First-principles data

According to DFT-r2SCAN, tetragonal NbAu3 [No. 123] has a magnetization M of 0.00 μB/atom.
According to DFT-r2SCAN, hexagonal Hf3Cu4Si2 [No. 189] has a magnetization M of 0.00 μB/atom.